Computed values

formula; symmetry; case; functional; remark; E_rel (q = -2, from the q = -3 geometry) [eV]; E_rel (q = -3, from the q = -2 geometry) [eV]
monoclinic HfO2; P2_1/c, No. 14; substitutional Rh impurity at the Hf site, total spin moment of 1 μB in the -2 charge state and 0 μB in the -3 charge state, with a metastable structure in the -3 charge state; HISS; "a lower electronic state was found; such values missed their lab check"; 2.24; 1.74